According to r2SCAN, brookite titanium(IV) oxide (Pbca, No. 61) has a calculated band gap of 2.68 eV. Measurements on TiO2 (Pbca) find a band gap of 3.2 eV (brookite).
According to HSE06, Ti3Se (Pm-3n, No. 223) has a calculated band gap of 0.00 eV.
At the HLE16 level, a (001)-oriented surface of Rb3Mn2Br7 (I4/mmm, No. 139) (film 13.6 angstroms in thickness) (remark: not the ground state) shows a calculated band gap of 3.00 eV.
At the HSE03 level, a (110)-oriented surface of Mn2GaGe (I4mm, No. 107) (film 7.7 angstroms in thickness) shows a calculated band gap of 0.00 eV.
According to PBEsol+DMFT, HfPdBi (P-62m) has a calculated band gap of 0.00 eV.
According to rMS-RPBEl, Ra2PdO3 (Immm) has a calculated band gap of 0.17 eV.
According to HSE06, BeCu2GeSe4 (Amm2, No. 38) has a calculated band gap of 0.00 eV.
At the HISS level, a (100)-oriented surface of Ba2Mg6In (C2/m, No. 12) (film 15.9 angstroms in thickness) shows a calculated band gap of 0.00 eV.